Calculated properties

rev-vdW-DF2 run on ordered WS1.5Se0.5 [Pm], 2D sheet, 2-layer stack (remark: doubtful) finished: ionization potential (IP) = 5.5 eV